Calculated properties

| formula | case | theory | F-Si-I bond angle [°] |
|---|---|---|---|
| gaseous SiF2ClI | name: chlorodifluoroiodosilane | ωB97X-D3(BJ) | 110 |